Simulation summary

PET-OMAD-S+D3(BJ) (machine-learned potential) gives Cl6 Rb1 Sb1 Zn1 in P312, no. 149 an E_f of -1.29 eV per atom.
r2SCAN+D3(BJ) gives S5 Se1 Sn1 Zr2 in P3m1, no. 156 a volume per atom of 23.2 A^3/atom.
DFT-HSE06 gives TlCdRhCl6 in P312 (-0.5% biaxial strain in the (10-10) plane) a computed energy band gap of 3.26 eV.
SOGGA gives Zn2SiO4 in P-3m1 a computed direct band gap of 2.329 eV. Experimentally, Zn2SiO4 (willemite, R-3) has a band gap of 5.4 eV.